- gas-phase dissociative ionization e⁻ + c-C3F6O → C2F3O (SMILES F[C]1OC1(F)F) + CF3⁺ + 2 e⁻, parent molecule: hexafluoropropylene oxide: ωB97M-V//ωB97X-D3(BJ) thermochemical threshold energy at 0 K 13.19 eV
- the gas-phase ion-pair formation e⁻ + MoBr(CO)4 → MoBr(CO)3⁻ + CO⁺ + e⁻: B2GP-PLYP-D3(BJ)//ωB97X-D3(BJ) (remark: not checked against measurements) thermochemical threshold energy at 0 K 11.43 eV
- reaction HfF(NH₂)(g) + e⁻ → HfF⁻(g) + NH₂(g): CCSD(T)//ωB97X-D3(BJ) (remark: not checked against measurements; the spin-orbit correction may lower a closed shell slightly too much) thermochemical threshold energy at 0 K 4.33 eV
- gas-phase dissociative ionization e⁻ + InH(NEt2) → InH + NEt2⁺ (rearranged) + 2 e⁻: r2SCAN-D4//ωB97X-D3(BJ) (remark: not checked against measurements) thermochemical threshold energy at 0 K 6.34 eV
- gas-phase ion-pair formation e⁻ + ZnMe(NiPr2) → Zn(NiPr2)⁺ + CH3⁻ + e⁻: B2GP-PLYP-D3(BJ)//ωB97X-D3(BJ) (remark: not checked against measurements; a ground state's spin is unsure) thermochemical threshold energy at 0 K 10.20 eV
- gas-phase dissociative ionization e⁻ + SiF3(OiPr) → SiF2(OiPr)⁺ + F + 2 e⁻: PBE0-D3(BJ)//ωB97X-D3(BJ) (remark: not checked against measurements) thermochemical threshold energy at 0 K 14.43 eV
- electron-induced heterolytic cleavage Nb(O)H → NbH⁺ + O⁻ in the gas phase: ωB97M-V//ωB97X-D3(BJ) (remark: not checked against measurements; unsure, as CCSD(T) disagrees) thermochemical threshold energy at 0 K 12.94 eV
- the gas-phase dissociative ionization e⁻ + SnFI3 → SnI3 + F⁺ + 2 e⁻: CCSD(T)//ωB97X-D3(BJ) (remark: not checked against measurements) thermochemical threshold energy at 0 K 21.86 eV
- the gas-phase dissociative electron attachment e⁻ + RhMeCl → RhMe + Cl⁻: PBE0-D3(BJ)//ωB97X-D3(BJ) (remark: not checked against measurements; a ground state's spin is unsure) thermochemical threshold energy at 0 K -0.21 eV
- gas-phase CO⁺ formation via e⁻ + Ni(C₂H₄)(CO)₂ → Ni(C₂H₄)(CO) + CO⁺ + 2e⁻: r2SCAN-D4//ωB97X-D3(BJ) (remark: not checked against measurements) thermochemical threshold energy at 0 K 15.76 eV
- gas-phase dissociative ionization e⁻ + ZnCl(OiPr) → ZnCl⁺ + OiPr + 2 e⁻: B2GP-PLYP-D3(BJ)//ωB97X-D3(BJ) (remark: not checked against measurements) thermochemical threshold energy at 0 K 12.57 eV
- gas-phase ion-pair formation e⁻ + ZnCpEt → ZnCp⁻ + C2H5⁺ + e⁻: B2GP-PLYP-D3(BJ)//ωB97X-D3(BJ) (remark: not checked against measurements) thermochemical threshold energy at 0 K 8.96 eV
- gas-phase dissociative electron attachment e⁻ + Re(O)Me → ReMe⁻ + O: r2SCAN-D4//ωB97X-D3(BJ) (remark: not checked against measurements; includes a large, rough spin-orbit shift) thermochemical threshold energy at 0 K 6.38 eV
- gas-phase EI fragmentation GaF₂(NH₂) + e⁻ → [GaF(NH₂)]⁺ + F + 2e⁻: ωB97M-V//ωB97X-D3(BJ) (remark: not checked against measurements) thermochemical threshold energy at 0 K 13.22 eV
- the gas-phase dissociative electron attachment e⁻ + MoOCl → MoO + Cl⁻: r2SCAN-D4//ωB97X-D3(BJ) (remark: not checked against measurements) thermochemical threshold energy at 0 K 1.15 eV
- dissociative attachment of a free electron to HfF₃Cl (gas phase, products HfF₂Cl⁻ and F): r2SCAN-D4//ωB97X-D3(BJ) (remark: not checked against measurements) thermochemical threshold energy at 0 K 5.83 eV
- gas-phase EI fragmentation TaO(OH)₃ + e⁻ → [Ta(OH)₃]⁺ + O + 2e⁻: ωB97M-V//ωB97X-D3(BJ) (remark: not checked against measurements) thermochemical threshold energy at 0 K 14.25 eV
- gas-phase DI process e⁻ + WO(NH₂) → 2e⁻ + WO⁺ + NH₂: ωB97M-V//ωB97X-D3(BJ) (remark: not checked against measurements) thermochemical threshold energy at 0 K 11.91 eV
- gas-phase dissociative electron attachment e⁻ + Si(OMe)3(OAc) → Si(OMe)2(OAc)⁻ (rearranged) + OCH3: PBE0-D3(BJ)//ωB97X-D3(BJ) (remark: not checked against measurements) thermochemical threshold energy at 0 K 3.21 eV
- gas-phase dissociative electron attachment e⁻ + Te2 → Te⁻ + Te, parent molecule: ditellurium: PBE0-D3(BJ)//ωB97X-D3(BJ) (remark: not checked against measurements) thermochemical threshold energy at 0 K 0.65 eV
- gas-phase dissociative electron attachment e⁻ + PMe2(NHtBu) → PMe(NHtBu)⁻ + CH3: r2SCAN-D4//ωB97X-D3(BJ) (remark: not checked against measurements) thermochemical threshold energy at 0 K 2.28 eV
- gas-phase ion-pair formation e⁻ + 1-C4F8 → CF2CFCF2CF2⁺ + F⁻ + e⁻, parent molecule: octafluoro-1-butene: ωB97M-V//ωB97X-D3(BJ) (remark: not checked against measurements) thermochemical threshold energy at 0 K 10.63 eV
- reaction C₂H₅F(g) + e⁻ → CH₂F⁻(g) + CH₃(g), parent molecule: fluoroethane: B2GP-PLYP-D3(BJ)//ωB97X-D3(BJ) (remark: not checked against measurements) thermochemical threshold energy at 0 K 3.73 eV
- reaction BrCN(g) + e⁻ → N⁺(g) + CBr⁻(g) + e⁻, parent molecule: cyanogen bromide: PBE0-D3(BJ)//ωB97X-D3(BJ) (remark: not checked against measurements) thermochemical threshold energy at 0 K 21.16 eV